Calculated properties

| formula | space group | case | theory | remark | energy of formation [eV] |
|---|---|---|---|---|---|
| Sc-In compound Sc2In3 | P4/m, no. 83 | neutral vacancy on the In sublattice (V_In) (next to 4 In and 8 Sc), 30-atom cell, Sc-rich | WC | doubtful: it includes the strain energy of another functional's geometry | 1.51 |
| Ni6BSi2 | P31m, no. 157 | neutral vacancy on the Ni sublattice (V_Ni) (12-fold site), 27-atom cell, from the pure elements | r2SCAN+rVV10 | - | 1.58 |
| Hf2NbTi2C5 (hafnium niobium titanium carbide) | R-3m, no. 166 | neutral Ti-on-Nb antisite defect (Ti_Nb), 40-atom cell, from the pure elements | MACE-MPA-0 (machine-learned potential) | - | -0.49 |
| La-Pt-Zn-Ga compound La2Pt4ZnGa3 | P-4m2, no. 115 | neutral La-on-Ga antisite defect (La_Ga) (5-fold site), 30-atom cell, from the pure elements | PET-OMAD-S (machine-learned potential) | - | 0.86 |
| ZrBrCl | - | neutral Br-on-Cl antisite defect (Br_Cl) in a sheet, 36-atom cell, from the pure elements | DFT-HSE06 | doubtful: it includes the strain energy of another functional's geometry | 0.37 |
| Sr-Zn-In compound SrZn2In | R3m, no. 160 | neutral B in an interstitial position (B_i), 32-atom cell, from the pure elements | DFT-PBEsol | - | 1.68 |
| Zr2Ni3Sn2 | R3m | neutral Zr vacancy (11-fold site), 28-atom cell, from the pure elements | PET-OMAD-S (machine-learned potential) | - | 2.74 |
| Ti-Zn-Sn compound Ti6ZnSn | Pm-3, no. 200 | neutral H in an interstitial position (H_i), 32-atom cell, from the pure elements | DFT-r2SCAN | - | -0.59 |
| InGa3P4 (indium gallium phosphide) | P-4m2, no. 115 | neutral P-on-In antisite defect (P_In), 32-atom cell, from the pure elements | DFT (LDA) | doubtful: it includes the strain energy of another functional's geometry | 2.29 |
| Ca2PtO4 (calcium platinum oxide) | Cmmm, no. 65 | neutral vacancy on the O sublattice (V_O) (4-fold site), 28-atom cell, from the pure elements | DFT-PBEsol | - | 2.82 |
| Mn2N (manganese nitride) | P-31m, no. 162 | neutral vacancy on the Mn sublattice (V_Mn), 27-atom cell, Mn-rich | DFT-HSE06 | doubtful: it includes the strain energy of another functional's geometry | 0.34 |
| Ba2BiNbO6 (barium bismuth niobium oxide) | R3, no. 146 | neutral native Nb interstitial (Nb_i), 30-atom cell, from the pure elements | optB88-vdW | doubtful: it includes the strain energy of another functional's geometry | 1.02 |
| NaLi4NBr2 | R-3m, no. 166 | neutral vacancy on the Na sublattice (V_Na), 32-atom cell, from the pure elements | DFT (LDA) | doubtful: it includes the strain energy of another functional's geometry | 1.71 |
| CaZn4Al2 | I4/mmm | neutral Ca vacancy, 28-atom cell, from the pure elements | DFT-HSE06 | doubtful: it includes the strain energy of another functional's geometry | 1.15 |
| La2Ni4AlP3 (lanthanum nickel aluminum phosphide) | P-4m2, no. 115 | neutral vacancy on the La sublattice (V_La), 30-atom cell, from the pure elements | mBEEF | doubtful: it includes the strain energy of another functional's geometry | 4.56 |
| Ti5Ge2Sb | I4/mcm, no. 140 | neutral Ge-on-Ti antisite defect (Ge_Ti) (11-fold site), 32-atom cell, from the pure elements | DFT-PBEsol | doubtful: it relaxed to a cell whose proportions differ from the given one's by over 8% | 1.64 |
| Mo-Ag compound Mo7Ag | C2/m, no. 12 | neutral Mo-on-Ag antisite defect (Mo_Ag), 32-atom cell, Ag-rich | DFT-r2SCAN | - | -2.48 |
| Hf3SnSSe7 | P3m1 | neutral Sn-on-Hf antisite (site 3 of 3), 36-atom cell, from the pure elements | MACE-MPA-0+D3(BJ) (machine-learned potential) | - | 3.42 |
| Rh-Co-Pt compound RhCo5Pt2 | I4/mmm, no. 139 | neutral vacancy on the Co sublattice (V_Co) (next to 6 Co, 4 Pt and 2 Rh), 32-atom cell, from the pure elements | DFT-PBEsol | - | 1.73 |
| Hf2Zr2SSe7 | P3m1, no. 156 | neutral vacancy on the S sublattice (V_S), 48-atom cell, from the pure elements | TM | doubtful: it includes the strain energy of another functional's geometry | 4.02 |
| Na2TlAs (sodium thallium arsenide) | P21/m, no. 11 | neutral Na-on-Tl antisite defect (Na_Tl), 32-atom cell, from the pure elements | MACE-MPA-0 (machine-learned potential) | - | -0.15 |
| ScHf2Pt9 | P4/mmm | neutral O interstitial, 24-atom cell, from the pure elements | DFT-r2SCAN | - | 1.15 |
| BaPbSn2O6 | Pmm2 | neutral Ba interstitial, 40-atom cell, from the pure elements | DFT (LDA) | doubtful: it includes the strain energy of another functional's geometry | 3.13 |
| Mn-Fe-Ni compound Mn4FeNi5 | C2/m, no. 12 | neutral vacancy on the Mn sublattice (V_Mn) (next to 2 Fe, 4 Mn and 8 Ni), 30-atom cell, from the pure elements | DFT-r2SCAN | doubtful: it includes the strain energy of another functional's geometry | 1.57 |
| HfTi2N4 | Cmcm | neutral He interstitial, 42-atom cell, from the pure elements | DFT-HSE06 | doubtful: it includes the strain energy of another functional's geometry | 3.68 |
| ZrTi3Pd12 | P4/mmm | neutral Pd vacancy (site 3 of 5), 32-atom cell, from the pure elements | DFT-HSE06 | doubtful: it includes the strain energy of another functional's geometry | 2.54 |
| Ga6Al2As7Sb | Pmm2 | neutral As vacancy (site 2 of 4), 32-atom cell, from the pure elements | LAK | doubtful: it includes the strain energy of another functional's geometry | 3.85 |
| Ca-Pt-In-Ga compound Ca2Pt3InGa4 | P-4m2, no. 115 | neutral Pt-on-Ga antisite defect (Pt_Ga) (site 1 of 3), 30-atom cell, from the pure elements | r2SCAN+SOC | doubtful: it includes the strain energy of another functional's geometry | 0.83 |
| Mg2AgGeTe4 | I-42m, no. 121 | neutral native Mg interstitial (Mg_i), 32-atom cell, from the pure elements | DFT-r2SCAN | - | -1.45 |
| Ti2NbSn | Fm-3m | neutral Ti-on-Sn antisite, 32-atom cell, from the pure elements | PET-MAD-S 1.6 (machine-learned potential) | - | 1.36 |
| La5GeSe4 | I4/m, no. 87 | neutral vacancy on the La sublattice (V_La) (next to 2 Ge and 4 Se), 30-atom cell, from the pure elements | DFT (LDA) | doubtful: it includes the strain energy of another functional's geometry | 3.64 |
| HfNb5C4 (hafnium niobium carbide) | P-1, no. 2 | neutral native Nb interstitial (Nb_i), 30-atom cell, from the pure elements | rev-vdW-DF2 | doubtful: it includes the strain energy of another functional's geometry | 4.89 |